First-principles data

According to r2SCAN+rVV10, a Br atom (bonded to Al of the surface; accepting an H bond from O) of reacted HBr (split into Br (on Al) and H (on O)) on hydroxyl-terminated alpha-Al2O3(0001) with 5.1 terminal and 5.1 bridging OH groups per square nanometer (coverage 0.73 per nm²) (remark: other products may be lower) has a Br(adsorbate)-Al(surface) bond distance of 2.47 angstrom, a H···A hydrogen-bond length (accepted from O) of 2.21 angstrom and a vertical position with respect to the top non-H surface atom prior to adsorption of 0.4 angstrom.